Zn diffusion along the Σ5 (210)[001] symmetric tilt grain boundary in fcc Rh by RPBE (remark: the same calculation in r2SCAN missed its lab check) => Zn–V pair migration energy along [001] (Rh sites) 1.13 eV, Zn–V pair migration energy along [1-20] (Rh sites) 1.37 eV, diffusion barrier of the Zn interstitial or interstitialcy along [001] 1.08 eV, diffusion barrier of the Zn interstitial or interstitialcy along [1-20] 1.47 eV